ZnHfPtPd in F-43m
functional: r2SCAN+D3(BJ)-ATM
formation enthalpy: -0.84 eV atom⁻¹

MoS<sub>3</sub> in Imma, -2% isotropic strain within the (001) plane
functional: r²SCAN
longest Mo–X distance (X = first-shell neighbor): 2.389 Å
strain perpendicular to the (001) plane: 2.828 %

Be<sub>8</sub>Se<sub>7</sub>O in P3m1
functional: PBEsol
cell volume per atom: 15.4 Å3/atom

Al<sub>4</sub>CS<sub>4</sub> in Cmc2<sub>1</sub>
functional: r²SCAN
electron effective mass: 0.35 m0